Crystal & Symmetry & Theory & Photon energy at which the direct absorption coefficient reaches 1 μm⁻¹ [eV] & Computed absorption onset relative to the band gap [eV] & Photon energy at which the direct absorption coefficient reaches 10 μm⁻¹ [eV] & Linear absorption coefficient (direct transitions, 589 nm) [per μm] & Theoretical maximum power conversion efficiency of a 0.5 μm thick solar cell from direct absorption [%] \\
\hline
NaV$_3$O$_6$(SO$_4$)$_2$ & R32 & r2SCAN shifted to the HSE06 gap & 3.93 & 0.46 & 4.36 & 0.00 & 0.3 \\
Fr2PbCl4 & I4/mmm & r2SCAN+rVV10 shifted to the HSE06 gap & 3.31 & 0.00 & 3.92 & 0.00 & 2.2 \\
β-Sr$_2$CrO$_4$ & - & r2SCAN+U shifted to the HSE06 gap & 3.63 & 0.05 & 4.01 & 0.00 & 0.6 \\
C$_{16}$H$_{14}$BaO$_8$ & C2/c & r2SCAN+rVV10 shifted to the HSE06 gap & 4.22 & 0.03 & 4.39 & 0.00 & 0.0 \\
CsRb$_4$H$_5$ & Immm & r2SCAN+rVV10 shifted to the HSE06 gap & 3.63 & 0.02 & 4.10 & 0.00 & 0.8 \\
Li2AlB5O10 & P21/c & r2SCAN shifted to the HSE06 gap & 8.21 & 0.74 & 8.91 & 0.00 & 0.0 \\
C20H14BrClN2O2 & P-1 & r2SCAN+rVV10 shifted to the HSE06 gap & 3.39 & 0.04 & 3.39 & 0.00 & 1.0 \\
CaGe$_2$F$_6$ & C2/c & r2SCAN shifted to the HSE06 gap & 5.59 & 0.17 & 5.65 & 0.00 & 0.0 \\